Computed values

Compound & Space group & Case & Theory & Remark & Result \\
\hline
Ge3C2Si & P63/mmc & - & PET-OMAD-S (machine-learned potential) & - & lowest optical phonon at the zone centre (negative if imaginary) -49.81 cm⁻¹ \\
Mn$_4$O$_3$F$_9$ & C2 & - & PBE+U & - & net moment 0.81 μB/atom \\
Ga3Al2Sb5 & R3m & -1.5% uniaxial strain along [1-100] & GGA-PBEsol & - & volume 28.7 Å³/atom \\
Ti$_6$CN$_5$ & P2/m & uniaxial strain ε = +1.5% along [010] & r²SCAN & doubtful: the average over energy may be far from the value at the Fermi level itself, and can even change the other way & density of states within about 0.4 eV of the Fermi level 0.387 states/eV per atom \\